Simulation summary

* 2H-WS2:F (P63/mmc, [F] = 3.7×10²⁰ cm⁻³, 1% of S sites), bulk, supercell with neutral dopants, fixed undoped r2SCAN+rVV10 lattice, Wyckoff site symmetry m, spin-orbit coupling omitted: r2SCAN on r2SCAN+rVV10 geometries (remark: not checked against measurements; another form is close in energy, and other methods may prefer it) calculated doped-supercell band gap (filled to empty bands, sampled k-points) 0.772 eV
* Zn2SnO4 (P4122) with Si on 6.25% of the Sn sites (7.7×10²⁰ cm⁻³), periodic array of neutral dopants, at the undoped r2SCAN lattice, no spin-orbit coupling: r²SCAN (remark: not checked against measurements; other states lie between the host-like edges) calculated doped-supercell band gap (filled to empty bands, sampled k-points) 1.928 eV
* 2H-WS2:Mn (P63/mmc, [Mn] = 7.7×10²⁰ cm⁻³, 4.17% of W sites), 3D bulk layered phase, charge-neutral ordered dopants, undoped r2SCAN+rVV10 cell, mm2 dopant site, no spin-orbit: r2SCAN on r2SCAN+rVV10 geometries (remark: not checked against measurements; another form is close in energy, and other methods may prefer it) calculated doped-supercell band gap (filled to empty bands, sampled k-points) 0.310 eV
* titanium-doped Ga2O3 in the α (R-3c) phase (Ti on 3.12% of Ga sites, 1.3×10²¹ Ti atoms per cm³), dopants neutral and periodically arranged, cell fixed at undoped r2SCAN, Wyckoff site symmetry 1, no SOC: LAK on r2SCAN geometries (remark: not checked against measurements; another form is close in energy, and other methods may prefer it; other states lie between the host-like edges) calculated doped-supercell band gap (filled to empty bands, sampled k-points) 0.078 eV